Simulation summary

A (010) slab of Ge2 Ir1 Pt1 (P2_1/m) (5.5 Å film) was studied in v2-sregTM (remark: doubtful), where its density of states within about 0.2 eV of the Fermi energy equals 0.487 states/eV per atom. Cu5 Pd1 (Cmmm) was studied in optB88-vdW, where its theoretical Eg equals 0.00 eV. Within HSE12+SOC, a (11-20) slab of Ca1 Ir1 La2 (R-3m) (8.3 Å film) is found to have a workfunction of 2.84 eV. Within optB88-vdW, a (11-20) slab of As1 Te2 Tl1 (R3m) (8.3 Å film) (remark: doubtful: it includes the strain energy of another functional's geometry) is found to have a surface energy γ of 0.35 J m⁻². A neutral yttrium vacancy in Au4 Sn1 Y1 (P4/mmm) (24-atom cell, from the pure elements) was studied in r2SCAN+SOC, where its energy of formation equals 3.98 eV. Within DFT-PBEsol, the (100) surface of MnAuAg (I4mm) (8.3 Å film) is found to have a density of states within about 0.2 eV of the Fermi energy of 0.459 states/eV per atom, a spin polarization near the Fermi level of -34.17 % and a maximum atom-resolved spin moment of 4.185 Bohr magnetons. Within DFT (r2SCAN), Sn substituting for In in Cd2In3AlO8 (R-3m) (1 in 6) is found to have a cell length a of 6.453 Å, a lattice constant c of 15.20 Å, an average distance from the dopant site to its 6 nearest neighbors of 2.094 Å and a relative variation of the volume per atom of 0.651 %. Sulfur at the polonium position in Fr1 Li1 Po2 Zn1 (I-4m2) (1 in 10) was studied in hybrid DFT (HSE06), where its theoretical widest DOS gap near the Fermi level EF equals 1.330 eV and its theoretical E_LUMO − E_HOMO equals 1.330 eV. GaAl5N5P (Cm) was studied in DD-r2SCANH, where its theoretical widest DOS gap near the Fermi level EF equals 2.018 eV and its theoretical E_LUMO − E_HOMO equals 2.018 eV. Within rVV10, rhodium at the hafnium position in Hf1 S3 (P2_1/m) (1 in 8) is found to have a theoretical widest DOS gap near the Fermi level EF of 0.834 eV and a theoretical E_LUMO − E_HOMO of 0.000 eV. Experiment gives undoped Hf1 S3 (ZrSe3 type, P21/m) an optical gap of 2.8 eV (optical absorption). Within DFT (LDA), Cl substituting for O in NbO (Pm-3m) (1 in 12) is found to have a density of states within about 0.4 eV of the Fermi energy of 0.470 states/eV per atom. The (11-20) surface of KLi2AcBi2 (P-3m1) (9.8 Å film) was studied in HSEsol, where its theoretical minimum direct band gap equals 1.079 eV.